rhombohedral BNbSe in R-3m, #166, sheet, 1 layer by LDA => computed band gap 0.00 eV
hexagonal AsPdRh in P-62m, #189, (10-10) surface plane, 11.1 Å film by HSE06 => computed band gap 0.00 eV
LuCuAl in P-62m, (10-10) surface, 18.1 Å film by HSE06 => computed band gap 0.00 eV
cubic CrIrTi2 in Fm-3m, #225 by LAK (remark: doubtful) => computed band gap 0.00 eV
tetragonal ordered YGa0.2Al0.8 in P4/mmm, #123 by HSE06 => computed band gap 0.00 eV
Fe5CoNi4, (110) film, about 8 Å thick ({310} on the underlying tetragonal axes), with Pt for the outermost Fe by r²SCAN => computed band gap 0.00 eV
orthorhombic Br3Pu in Cmcm, #63 by HSE06+D3(BJ) (remark: doubtful) => computed band gap 2.61 eV
MoPd4 in R-3m by HSE03 => computed band gap 0.00 eV
rhombohedral In3La4 in R-3, #148, (11-20) surface plane, 14.6 Å film by HSEsol => computed band gap 0.00 eV
cubic ordered Li2BeSn0.25Ge0.75 in P-43m, #215 by TM (remark: doubtful: the gap is so narrow that the bands may be crossed or inverted) => computed band gap 0.06 eV
trigonal LaP2Pt2Sr in P-3m1, #164 by HSE06 => computed band gap 0.00 eV
orthorhombic ordered ZnS0.6Se0.4 in Imm2, #44, (010) surface plane, 9.7 Å film by sX-LDA => computed band gap 2.83 eV
SrZn3 in Pmmn, (100) surface, 8.6 Å film by HISS => computed band gap 0.00 eV
monoclinic N6Sc5Zr in C2/m, #12, (010) surface plane, 9.5 Å film by r²SCAN => computed band gap 0.00 eV
HfZrSn in P4/nmm, (001) surface, 7.9 Å film by r²SCAN => computed band gap 0.00 eV
tetragonal AgI4Li2Na in I-42m, #121, (100) surface plane, 16.5 Å film by GGA-PBEsol => computed band gap 2.51 eV